Q: What does r²SCAN give for the complex formed by an In-on-Hf substitution and an interstitial H atom (In$_{Hf}$–H$_{i}$) in monoclinic HfO$_{2}$ (P2$_{1}$/c, no. 14) (q = 0, point group C1)?
A: The bond length r(H–O) in the defect centre is 0.974 Å, the H···A distance (A = nearest acceptor faced by the defect H, here O) is 1.995 Å and the total spin magnetic moment is 0 μ_B.

Q: What does PBEsol at r2SCAN's lattice give for the complex formed by a Mg-site vacancy and an interstitial H atom (V$_{Mg}$–H$_{i}$) in cubic MgO (Fm$\bar{3}$m, no. 225) (q = -1, C_4v)?
A: The bond length r(H–O) in the defect centre is 0.999 Å and the H···A distance (A = nearest acceptor faced by the defect H, here O) is 2.424 Å.

Task: estimate the PBEsol at r2SCAN's lattice result for the complex formed by a Ca-on-Al substitution and an interstitial H atom (Ca$_{Al}$–H$_{i}$) in α-Al$_{2}$O$_{3}$ (R$\bar{3}$c, no. 167) (q = +1, point group C1).
Answer: bond length r(H–O) in the defect centre 1.022 Å and H···A distance (A = nearest acceptor faced by the defect H, here O) 1.667 Å

Task: estimate the HSE06 at r2SCAN's lattice result for the complex formed by an interstitial H atom and an interstitial H atom (H$_{i}$–H$_{i}$) in anatase TiO$_{2}$ (I4$_{1}$/amd, no. 141) (q = +2, point group C_2h).
Answer: 2nd smallest bond length r(H–O) at the defect centre 0.973 Å, H···O distance from the other of the defect's two H atoms to the nearest acceptor it faces 2.136 Å, defect bond length d_H-O (shortest) 0.973 Å and H···O separation between one of the defect's two hydrogen atoms and the nearest acceptor it points towards 2.135 Å

Task: estimate the PBEsol at r2SCAN's lattice result for interstitial H in InGaZnO4 (P2/m) (Ga and Zn ordered in rows, charge +1, C1 but nearly Cs symmetry).
Answer: bond length r(H–O) in the defect centre 0.989 Å and H···A distance (A = nearest acceptor faced by the defect H, here O) 1.996 Å

Q: What does r²SCAN give for an interstitial H atom (H$_{i}$) in baddeleyite (ZrO$_{2}$) (q = +1, point group C1)?
A: The bond length r(H–O) in the defect centre is 0.978 Å, the H···A distance (A = nearest acceptor faced by the defect H, here O) is 1.952 Å and the total spin magnetic moment is 0 μ_B.

Q: What does RPBE at r2SCAN's lattice give for the complex formed by an Al-on-Si substitution and an interstitial H atom (Al$_{Si}$–H$_{i}$) in quartz (SiO$_{2}$) (P3$_{2}$21, no. 154) (q = 0, point group C1)?
A: The bond length r(H–O) in the defect centre is 0.985 Å and the H···A distance (A = nearest acceptor faced by the defect H, here O) is 2.174 Å.

Task: estimate the PBEsol at r2SCAN's lattice result for the complex formed by an Y-on-Hf substitution and an interstitial H atom (Y$_{Hf}$–H$_{i}$) in hafnon (HfSiO$_{4}$) (q = 0, point group C1).
Answer: bond length r(H–O) in the defect centre 1.017 Å and H···A distance (A = nearest acceptor faced by the defect H, here O) 1.794 Å

Q: What does r²SCAN give for Ti on Hf's site next to interstitial H in HfZrO4 (Pc) (polar orthorhombic phase, Hf and Zr in alternate (001) planes, charge +1, C1 symmetry)?
A: The bond length r(H–O) in the defect centre is 0.971 Å, the H···A distance (A = nearest acceptor faced by the defect H, here O) is 2.104 Å and the total spin magnetic moment is 0 μ_B.

Q: What does r²SCAN give for interstitial H in wurtzite ZnO (P63mc) (charge +1, C3v symmetry)?
A: The bond length r(H–O) in the defect centre is 0.966 Å and the total spin magnetic moment is 0 μ_B.

Q: What does RPBE at r2SCAN's lattice give for an interstitial H atom (H$_{i}$) in wurtzite BeO (C3v-symmetric defect, net charge +1)?
A: The bond length r(H–O) in the defect centre is 0.964 Å and the H···A distance (A = nearest acceptor faced by the defect H, here O) is 2.131 Å.

Task: estimate the r²SCAN result for the complex formed by a Be-on-Ga substitution and an interstitial H atom (Be$_{Ga}$–H$_{i}$) in β-Ga$_{2}$O$_{3}$ (C2/m, no. 12) (defect charge 0, Ga site with coordination number 4, local symmetry Cs).
Answer: bond length r(H–O) in the defect centre 0.970 Å, H···A distance (A = nearest acceptor faced by the defect H, here O) 2.249 Å, mean Be–O distance (defect Be to 2 O neighbours) 1.601 Å and total spin magnetic moment 0 μ_B